Ta3Ti2C5 [No. 166], neutral carbon vacancy (next to 3 Ta and 3 Ti), 40 atoms per supercell
functional: r²SCAN
average outward displacement of the defect's nearest neighbors: 0.075 Å
maximum change in position of a host atom: 0.083 Å

ordered CdSe0.75Te0.25 [No. 115], neutral tellurium vacancy, 32 atoms per supercell
functional: HSE06
average outward displacement of the defect's nearest neighbors: -0.355 Å
maximum change in position of a host atom: 0.936 Å

Ba2GaNbO6 [P4/mmm], neutral O vacancy (next to 2 Ga), 30-atom cell
functional: r²SCAN
average outward displacement of the defect's nearest neighbors: 0.149 Å
maximum change in position of a host atom: 0.150 Å

Mg2LaSi2 [No. 139], neutral lanthanum antisite on the magnesium site, 25 atoms per supercell
functional: r²SCAN
average outward displacement of the defect's nearest neighbors: 0.117 Å
maximum change in position of a host atom: 0.139 Å

Mg2Rh3In [No. 65], neutral magnesium antisite on the rhodium site (next to 4 In and 4 Mg), 54 atoms per supercell
functional: r²SCAN
average outward displacement of the defect's nearest neighbors: 0.113 Å
maximum change in position of a host atom: 0.128 Å

Ta2Mo2C3 [No. 2], neutral tantalum vacancy, 28 atoms per supercell
functional: r²SCAN
average outward displacement of the defect's nearest neighbors: 0.011 Å
maximum change in position of a host atom: 0.111 Å

Pt12Pd3Ga [No. 123], neutral platinum vacancy (site 2 of 5), 32 atoms per supercell
functional: r²SCAN
average outward displacement of the defect's nearest neighbors: -0.057 Å
maximum change in position of a host atom: 0.093 Å

Ca3Hf2ZrAs6 [No. 12], neutral hafnium vacancy, 36 atoms per supercell
functional: r²SCAN
average outward displacement of the defect's nearest neighbors: 0.031 Å
maximum change in position of a host atom: 0.096 Å

In4NAs2Sb [No. 160], neutral indium vacancy (next to 3 As and 1 Sb), 32 atoms per supercell
functional: r²SCAN
average outward displacement of the defect's nearest neighbors: -0.365 Å
maximum change in position of a host atom: 0.423 Å

Ti4ZnN2 [No. 63], neutral titanium vacancy (3-fold site), 42 atoms per supercell
functional: r²SCAN
average outward displacement of the defect's nearest neighbors: 0.084 Å
maximum change in position of a host atom: 0.250 Å

Zr4SiC2 [P21/m], neutral Si-on-C antisite, 28-atom cell
functional: r²SCAN
average outward displacement of the defect's nearest neighbors: 0.175 Å
maximum change in position of a host atom: 0.263 Å

InGa2Al3P6 [No. 156], neutral indium vacancy, 48 atoms per supercell
functional: r²SCAN
average outward displacement of the defect's nearest neighbors: -0.224 Å
maximum change in position of a host atom: 0.343 Å